Computed values

We ran rev-vdW-DF2 on Sb_{Te} (site 3 of 3) in 1T'-tantalum(IV) telluride [#12] (1 in 18) and found that its D(E) averaged from about 0.4 eV below to about 0.4 eV above EF is 0.435 states/eV per atom.
We ran HISS on neutral Au_{Ni} (next to 2 Au, 4 Ni and 6 Zn) in Ni₆AuZn₅ [#10] (24-atom cell) and found that its D(E) averaged from about 0.4 eV below to about 0.4 eV above EF is 0.211 states/eV per atom.